Computed values

r2SCAN+rVV10 predicts that initially bare Rh(111), after adsorbing 8.0 N per nm² (0.75 nm² cell) (remark: r2SCAN+rVV10's magnetism here may be an artefact; this method missed its lab check on level shifts) has a work function of 6.09 eV and a change in work function from the unmodified surface of 0.85 eV. LAK on r2SCAN geometries predicts that an O atom (bonded to 1 In and 2 Zn; to 2 In and 2 Zn without the defect; 2.77 Å from the defect) at an O vacancy holding two H (charge +2; as one H on metal and a hydroxyl; the missing O was bonded to 1 In and 3 Zn; nearest metals Zn at 1.9 Å, Zn at 2.0 Å, In at 2.2 Å, Zn at 2.2 Å and Zn at 2.8 Å) in amorphous indium zinc oxide with an atomic In:Zn ratio of 1:2 (remark: such values missed their lab check; a learned potential made the glass) has a quadrupole coupling C_Q of ¹⁷O of 4.60 MHz.